Calculated properties

According to r2SCAN, Mg3MnS4 (space group P2/c) has a separation of the two highest valence bands in the VBM spin channel of 0.05 eV. At the r2SCAN level, hexagonal Ca2NiCu3 (space group P63/mmc, no. 194) shows a hyperbolic bandwidth of 0.00 eV and an average interband contribution to Im(ε) in the 800–2500 nm range of 40. At the r2SCAN level, tetragonal SrMg2Au2 (space group I4/mmm, no. 139) shows a ρλ along the worst axis of 16.7 ×10⁻¹⁶ Ω m². At the r2SCAN+U level, orthorhombic ZnFeRhO4 (space group Imma, no. 74) shows a principal EFG component Vzz at the Rh site of -1.75 ×10²¹ V/m² and a quadrupole asymmetry parameter for rhodium of 0.40. According to r2SCAN, hexagonal Sc6RuSb2 (space group P-62m, no. 189) has a DOS at EF of 0.79 per eV per atom. According to r2SCAN+rVV10, tetragonal K2RaSnPo4 (space group I-42m, no. 121) has an average Bader charge of K of 0.78 e, an average Bader charge of Ra of 1.40 e, an average Bader charge of Sn of 0.53 e and an average Bader charge of Po of -0.87 e. At the r2SCAN+rVV10 level, orthorhombic Ba3LaSe4 (space group Cmmm, no. 65) shows an average Bader charge of Ba of 1.36 e, an average Bader charge of La of 1.75 e and an average Bader charge of Se of -1.45 e. At the r2SCAN+rVV10 level, monoclinic Sc2In3UTe6 (space group C2/m, no. 12) shows a formation enthalpy of -0.90 eV per atom. At the r2SCAN level, ZnAlPSe (space group R3m) shows a shortest Zn–P distance of 2.33 Å, a shortest Al–P distance of 2.37 Å and a shortest Al–Se distance of 2.44 Å. At the r2SCAN+rVV10 shifted to the HSE06 gap level, C32H24N2O2 (space group C2) shows a refractive index in the long-wavelength limit of 1.87, an ε_inf of 3.48, a refractive index at 589 nm of 1.97, a birefringence in the long-wavelength limit of 0.182, a birefringence (λ = 589 nm) of 0.223 and a reciprocal dispersive power of 8.8. According to r2SCAN, tetragonal Ba4Hg3In (space group I4/mmm, no. 139) has a mean Bader atomic volume of barium of 30.9 Å³, a mean Bader atomic volume of mercury of 41.9 Å³ and a mean Bader atomic volume of indium of 45.8 Å³. At the r2SCAN+rVV10 level, K3Y3ZrSe8 (space group R-3m) shows an atomic volume of 29.6 A^3/atom. According to r2SCAN+U+rVV10, monoclinic NaLiVBr6 (space group C2, no. 5) has an on-site magnetic moment m_V of 1.14 μ_B. According to HSE06, Li4FeCrO6 (space group P1) has a calculated Eg (direct) of 2.35 eV. When CuNb2O6 (phase not stated) is measured, the density is 5.6 g/cm³. According to r2SCAN, CuNb2O6 (space group C2/m) has an E_above_hull of 53 meV/atom, a cohesive energy of 6.12 eV per atom and a ρ of 5.27 g cm⁻³. At the r2SCAN level, T2-MgAl2C2 shows a hole effective mass in the ab plane of 1.7 mₑ and a hole mass parallel to the c-axis of 0.28 mₑ. At the r2SCAN level, tetragonal Ni12GeSi3 (space group P4/mmm, no. 123) shows a principal EFG component Vzz at the Ge site of 1.11 ×10²¹ V/m², a quadrupole asymmetry parameter for germanium of 0.00, a size of the Ge NMR quadrupolar coupling CQ of 5.27 MHz and a highest Ge NQR frequency of 0.878 MHz. At the r2SCAN+U level, monoclinic LiFe2P3O10 (space group P21/m, no. 11) shows a ΘCW of -2.5 K. According to r2SCAN, HfZr4Ag (space group P4/mmm) has a Fermi-level DOS including spin-orbit effects of 1.14 per eV per atom. According to r2SCAN+rVV10, monoclinic SiTeSe (space group C2/m, no. 12) has an atomic volume of 29.5 A^3/atom. According to r2SCAN, monoclinic Pd8Sb2Se (space group C2/m, no. 12) has a reflectance at a wavelength of 450 nm of 46 %, a reflectance at a wavelength of 550 nm of 49 %, a reflectance at a wavelength of 633 nm of 52 % and a reflectance at a wavelength of 650 nm of 53 %. According to r2SCAN+rVV10, orthorhombic La2GaAs (space group Cmcm, no. 63) has a formation enthalpy of -1.24 eV per atom. According to r2SCAN, Ba2Mg2SnSi (space group P4mm) has an ε2 at 0.5 eV excluding the intraband (Drude) term of 9.5, an ε2 at 0.75 eV excluding the intraband (Drude) term of 4.4, an ε2 at 1 eV excluding the intraband (Drude) term of 4.5, an ε2 at 1.25 eV excluding the intraband (Drude) term of 4.8, an ε2 at 1.5 eV excluding the intraband (Drude) term of 6.4 and an ε2 at 2 eV excluding the intraband (Drude) term of 23. According to r2SCAN, tetragonal IrAu4Zn5 (space group P4/mmm, no. 123) has an Ir 5d orbital occupancy per atom of 8.5, a centroid of the occupied Ir 5d PDOS (EF = 0) of -2.52 eV, an Au 5d orbital occupancy per atom of 9.8, a centroid of the occupied Au 5d PDOS (EF = 0) of -5.14 eV, a Zn 3d orbital occupancy per atom of 10 and a centroid of the occupied Zn 3d PDOS (EF = 0) of -7.72 eV. According to r2SCAN, W5As4 (space group I4/m) has a shortest W–As distance of 2.49 Å and a first-neighbor distance r(W–W) of 2.79 Å. At the r2SCAN level, orthorhombic YCu3Ga2 (space group Cmmm, no. 65) shows a calculated band-gap energy of 0.00 eV. According to r2SCAN, tetragonal La2CoNi3Ge4 (space group P-4m2, no. 115) has a size of the Co NMR quadrupolar coupling CQ of 20.6 MHz and a highest Co NQR frequency of 4.41 MHz. According to r2SCAN+rVV10 shifted to the HSE06 gap, monoclinic magnesium chloride diammoniate (Mg(NH3)2Cl2) (space group C2/m, no. 12) has a refractive index in the long-wavelength limit of 1.62, an ε_inf of 2.62, a refractive index at 589 nm of 1.64, a birefringence in the long-wavelength limit of 0.045, a birefringence (λ = 589 nm) of 0.046 and a reciprocal dispersive power of 57. According to r2SCAN, monoclinic La4Au2In5 (space group P2/m, no. 10) has a hyperbolic bandwidth of 0.00 eV and an average interband contribution to Im(ε) in the 800–2500 nm range of 39. According to r2SCAN, cubic lanthanum (La) (space group Im-3m, no. 229) has a small-sphere absorption in water over the 400–700 nm range of 14 μm²/μm³ and a small-sphere absorption in water over the 700–1350 nm range of 4.3 μm²/μm³. According to r2SCAN+rVV10, rhombohedral Rb4UPu3Te8 (space group R-3m, no. 166) has an E_above_hull of 0.0 meV/atom, a cohesive energy of 3.94 eV per atom and a ρ of 6.26 g cm⁻³. According to r2SCAN, monoclinic Y3Cu3Si (space group C2/m, no. 12) has a hyperbolic bandwidth of 0.00 eV and an average interband contribution to Im(ε) in the 800–2500 nm range of 36.